First-principles data

crystal	space group	system	functional	remark	result
Nb3Ru	-	thin (010)-oriented layer, about 9 Å thick ({110} on the underlying cubic axes), with Ta for the outermost Nb	HSE06	-	density of electronic states g(E) within roughly 0.2 eV on either side of the Fermi level 0.618 states/eV per atom
Au6Ag2Ge	Cmmm	(010) surface, 21.1 Å film	PBEsol	-	density of electronic states g(E) within roughly 0.2 eV on either side of the Fermi level 0.373 states/eV per atom
TaCo3	I4/mmm	(100) surface, 7.2 Å film	PBEsol	-	density of electronic states g(E) within roughly 0.2 eV on either side of the Fermi level 1.298 states/eV per atom; spin polarization around the Fermi energy -47.18 %; largest single-site spin moment (m_max) 1.549 μ_B
ZrRuRhGa(110) slab	F-43m, #216	6.6 Å film	SCAN+rVV10	-	density of electronic states g(E) within roughly 0.2 eV on either side of the Fermi level 0.648 states/eV per atom
Ti2Ni3(001) slab	Cmcm, #63	4.3 Å film	PBEsol	-	density of electronic states g(E) within roughly 0.2 eV on either side of the Fermi level 0.960 states/eV per atom
La5Pt2	C2/c	(001) surface, 10.8 Å film	r2SCAN	-	density of electronic states g(E) within roughly 0.2 eV on either side of the Fermi level 1.220 states/eV per atom
Sc3TiIr4	P4/mmm, #123	-	HISS	-	density of electronic states g(E) within roughly 0.2 eV on either side of the Fermi level 0.262 states/eV per atom
Fe2PdAl2B2	Cmmm	(100) surface, 7.2 Å film	PBEsol	-	density of electronic states g(E) within roughly 0.2 eV on either side of the Fermi level 0.636 states/eV per atom; spin polarization around the Fermi energy -14.10 %; largest single-site spin moment (m_max) 1.284 μ_B
FeCo2B	Pnma	(010) surface, 9.8 Å film	PBEsol	-	density of electronic states g(E) within roughly 0.2 eV on either side of the Fermi level 1.027 states/eV per atom; spin polarization around the Fermi energy -54.10 %; largest single-site spin moment (m_max) 2.287 μ_B
Mg3Sc4Hf	P4/mmm, #123	-	PBEsol	-	density of electronic states g(E) within roughly 0.2 eV on either side of the Fermi level 1.168 states/eV per atom; VRH shear modulus G 32.20 GPa; Young's modulus (Voigt–Reuss–Hill average) 81.07 GPa; elastic stiffness constant C11 106.0 GPa; elastic stiffness constant C12 16.81 GPa; elastic stiffness constant C13 47.03 GPa
Zr3Ir2RhGa3	P-62m, #189	-	HSE06	-	density of electronic states g(E) within roughly 0.2 eV on either side of the Fermi level 0.399 states/eV per atom
Ta2Te3	P2_1/m, #11	2D sheet, 1 layer	LDA	doubtful	density of electronic states g(E) within roughly 0.2 eV on either side of the Fermi level 0.309 states/eV per atom